{"formula": "Bi₃Ca₉N₂", "sg": "P-3m1", "case": "neutral Va_Ca center (13-fold site), simulation box of 28 atoms", "xc": "r2SCAN", "average outward relaxation of the first-neighbor shell around the defect [angstrom]": 0.167, "greatest distance moved by any host atom [angstrom]": 0.298}
{"formula": "Ge7S2Se4Te", "sg": "Cm", "case": "neutral S vacancy (site 1 of 2), 42-atom cell", "xc": "PBEsol", "average outward relaxation of the first-neighbor shell around the defect [angstrom]": -0.120, "greatest distance moved by any host atom [angstrom]": 0.432}
{"formula": "Sn2Ge3SiN8", "sg": "R3m", "case": "neutral Ge vacancy, 28-atom cell", "xc": "r2SCAN", "average outward relaxation of the first-neighbor shell around the defect [angstrom]": 0.168, "greatest distance moved by any host atom [angstrom]": 0.320}
{"formula": "BiCu₂Sc₂", "sg": "P4/mbm", "case": "neutral Sc_Bi center, simulation box of 30 atoms", "xc": "r2SCAN", "average outward relaxation of the first-neighbor shell around the defect [angstrom]": -0.118, "greatest distance moved by any host atom [angstrom]": 0.191}
{"formula": "ordered In₀.₁₂₅Al₀.₈₇₅P₀.₆₂₅As₀.₃₇₅", "sg": "Cm", "case": "neutral Va_As center (site 2 of 3), simulation box of 32 atoms", "xc": "r2SCAN", "average outward relaxation of the first-neighbor shell around the defect [angstrom]": -0.154, "greatest distance moved by any host atom [angstrom]": 0.801}
{"formula": "AgPd₄Sr", "sg": "F-43m", "case": "neutral Va_Pd center, simulation box of 24 atoms", "xc": "r2SCAN", "average outward relaxation of the first-neighbor shell around the defect [angstrom]": 0.009, "greatest distance moved by any host atom [angstrom]": 0.136}
{"formula": "ordered HfSe₁.₅Te₀.₅", "sg": "Pm", "case": "neutral Va_Te center, simulation box of 24 atoms", "xc": "r2SCAN+D3(BJ)", "average outward relaxation of the first-neighbor shell around the defect [angstrom]": 0.336, "greatest distance moved by any host atom [angstrom]": 0.356}
{"formula": "BiIrSb", "sg": "P-1", "case": "neutral Ir_Sb center, simulation box of 36 atoms", "xc": "HSE06", "average outward relaxation of the first-neighbor shell around the defect [angstrom]": -0.097, "greatest distance moved by any host atom [angstrom]": 0.136}